Hf<sub>3</sub>TaRu<sub>2</sub> in #123, neutral vacancy on the Ta sublattice, 24-atom supercell, elemental reference states by HSE (remark: doubtful: it includes the strain energy of another functional's geometry) -> formation enthalpy 2.1 eV
ordered HfGe<sub>0.5</sub>Si<sub>0.5</sub>O<sub>4</sub> in #65, neutral interstitial O, 24-atom supercell, elemental reference states by HSE (remark: doubtful: it includes the strain energy of another functional's geometry) -> formation enthalpy 1.3 eV
TiMnO<sub>4</sub> in #13, neutral vacancy on the Mn sublattice, 24-atom supercell, elemental reference states by r2SCAN+rVV10 (remark: not the ground state) -> formation enthalpy 11.2 eV
B7P4AsSb2 in Cm, neutral P vacancy (site 2 of 4), 28-atom cell, from the pure elements by LDA (remark: doubtful: it includes the strain energy of another functional's geometry) -> formation enthalpy 5.8 eV
ZrTi<sub>2</sub>Sn<sub>2</sub>S<sub>10</sub> in #156, neutral vacancy on the S sublattice (site 7 of 10), 45-atom supercell, elemental reference states by PET-MAD-S 1.6+D3(BJ) (machine-learned potential) -> formation enthalpy 2.0 eV
Y<sub>4</sub>ScP<sub>5</sub> in #87, neutral Li interstitial, 30-atom supercell, elemental reference states by r²SCAN -> formation enthalpy 0.4 eV
Hf<sub>5</sub>Al<sub>11</sub> in #99, neutral H interstitial, Hf-rich limit, 32-atom supercell by rev-vdW-DF2 (remark: doubtful: it includes the strain energy of another functional's geometry) -> formation enthalpy 0.2 eV
ordered Si<sub>0.5</sub>Ge<sub>0.5</sub>O<sub>2</sub> in #65, neutral vacancy on the O sublattice (next to 2 Ge and 1 Si), 24-atom supercell, elemental reference states by SevenNet-l3i5 (machine-learned potential) -> formation enthalpy 4.2 eV
ordered Cd<sub>0.5</sub>Hg<sub>0.5</sub>Se<sub>0.5</sub>Te<sub>0.5</sub> in #156, neutral Cu interstitial, 48-atom supercell, elemental reference states by vdW-DF2 (remark: doubtful: it includes the strain energy of another functional's geometry) -> formation enthalpy 0.9 eV
MnFeBr<sub>4</sub> in #166, neutral H interstitial, 24-atom supercell, elemental reference states by r²SCAN (remark: doubtful: it includes the strain energy of another functional's geometry) -> formation enthalpy 1.2 eV
ScNi<sub>2</sub>Au in #123, neutral Sc on the Au site, 32-atom supercell, elemental reference states by HSE (remark: doubtful: it includes the strain energy of another functional's geometry) -> formation enthalpy 1.2 eV
Ga4P3As in P2221, neutral P-on-As antisite, 32-atom cell, from the pure elements by LDA (remark: doubtful: it includes the strain energy of another functional's geometry) -> formation enthalpy -0.1 eV
copper trifluoride (CuF<sub>3</sub>) in #204, neutral interstitial F, F-rich limit, 32-atom supercell by r2SCAN+D4 (remark: doubtful: the cells may differ in a second way, such as a distortion that only some of them made, so their differences needn't come from the stated change) -> formation enthalpy 1.7 eV
Sc6Sn2N in Fm-3m, neutral Sn interstitial, 36-atom cell, from the pure elements by r2SCAN+SOC (remark: doubtful: it includes the strain energy of another functional's geometry) -> formation enthalpy 2.5 eV
CaZnIn in #157, neutral In on the Zn site, 27-atom supercell, elemental reference states by LDA (remark: doubtful: it includes the strain energy of another functional's geometry) -> formation enthalpy -0.7 eV
barium metaniobate (BaNb<sub>2</sub>O<sub>6</sub>) in #12, neutral interstitial Ba, 27-atom supercell, elemental reference states by GGA-PBEsol -> formation enthalpy 0.2 eV
BiSb<sub>5</sub>Se<sub>6</sub>Te<sub>3</sub> in #1, neutral Sb on the Te site (next to 2 Bi and 4 Sb), 30-atom supercell, elemental reference states by rVV10 -> formation enthalpy 1.0 eV
In<sub>2</sub>Ga<sub>2</sub>BAs<sub>5</sub> in #8, neutral vacancy on the As sublattice (site 5 of 5), 50-atom supercell, elemental reference states by GGA-PBEsol -> formation enthalpy 1.2 eV
Pt<sub>7</sub>Ag<sub>5</sub> in #25, neutral Pt on the Ag site (next to 5 Ag and 7 Pt), Pt-rich limit, 36-atom supercell by MACE-MPA-0 (machine-learned potential) -> formation enthalpy 0.2 eV
TaNb<sub>5</sub>As<sub>3</sub>P<sub>3</sub> in #44, neutral P on the As site (site 3 of 3), 48-atom supercell, elemental reference states by vdW-DF2 (remark: doubtful: it includes the strain energy of another functional's geometry) -> formation enthalpy -1.1 eV
RbInP in #12, neutral F interstitial, 36-atom supercell, elemental reference states by r²SCAN -> formation enthalpy -3.6 eV
CaNiGa4 in Pmma, neutral Ca interstitial, 24-atom cell, from the pure elements by GGA-PBEsol (remark: doubtful) -> formation enthalpy 3.2 eV
Ni<sub>2</sub>HfGe<sub>2</sub> in #139, neutral vacancy on the Ni sublattice, 25-atom supercell, elemental reference states by GGA-PBEsol -> formation enthalpy 0.4 eV
Rb2KAs in P63/mmc, neutral As vacancy, 32-atom cell, from the pure elements by LDA (remark: doubtful: it includes the strain energy of another functional's geometry) -> formation enthalpy 2.1 eV